Q: What does DFT (PBEsol) give for ordered Cd₀.₅Zn₀.₅S₀.₅Se₀.₅ [P3m1]?
A: The lattice constant a is 4.009 Å, the c-axis length is 6.716 Å, the mass per unit volume is 5.130 g/cc, the ⟨d_NN⟩ is 2.438 Å, the shortest S nearest-neighbour distance is 2.406 Å and the maximum first-shell bond length around sulfur is 2.503 Å.